Simulation summary

## amorphous In-Zn oxide (In:Zn = 1:5), Zn atom (bonded to 4 O at 1.92 to 2.00 Å) (the highest in coupling of 3 such), defect-free, quenched sample 6
r2SCAN with semicore states results
remark: such values missed their lab check; a learned potential made the glass
C_Q(⁶⁷Zn): -9.0 MHz

## non-crystalline Ga-Zn oxide of metal composition Ga:Zn = 1:5, Zn atom (bonded to 4 O at 1.90 to 2.02 Å), no defects, quench #6
LAK on r2SCAN geometries results
remark: such values missed their lab check; a learned potential made the glass
C_Q(⁶⁷Zn): 18.4 MHz

## a-InGaZnO (In:Ga:Zn = 2:1:3), Zn atom (bonded to 4 O; 3.06 Å from the defect) at interstitial H (charge -1; as a hydroxyl; nearest metals Zn at 2.4 Å, Ga at 2.4 Å, In at 2.6 Å, In at 2.8 Å and Zn at 3.0 Å)
HSE06 on r2SCAN geometries results
remark: such values missed their lab check; a learned potential made the glass; metals trap two of the electrons, and in HSE06 such forms are almost never as stable as charge +1
C_Q(⁶⁷Zn): -17.1 MHz

## amorphous Ga-Zn oxide (Ga:Zn = 1:2), Zn atom (bonded to 3 O; to 4 O without the defect; 2.40 Å from the defect) at an O vacancy with one H 3.8 Å away (charge -1; as H on metal; the missing O was bonded to 2 Ga and 1 Zn; the metals nearest to the vacant site are Zn at 1.7 Å, Ga at 1.8 Å, Zn at 2.1 Å, Zn at 2.4 Å and Zn at 2.8 Å)
LAK on r2SCAN geometries results
remark: such values missed their lab check; a learned potential made the glass; metals trap two of the electrons, and in HSE06 such forms are almost never as stable as charge +1
C_Q(⁶⁷Zn): 47.2 MHz

## non-crystalline In-Zn oxide of metal composition In:Zn = 1:2, Zn atom (bonded to 4 O; 2.74 Å from the defect) at an O vacancy holding one H (charge -1; as H on metal; the missing O was bonded to 2 In and 2 Zn; nearest metals Zn at 1.9 Å, In at 2.1 Å, In at 2.3 Å, Zn at 2.7 Å and Zn at 3.2 Å)
r2SCAN results
remark: such values missed their lab check; a learned potential made the glass; it may ionize in a larger cell; metals trap two of the electrons, and in HSE06 such forms are almost never as stable as charge +1
C_Q(⁶⁷Zn): 23.2 MHz
EFG tensor asymmetry: 0.32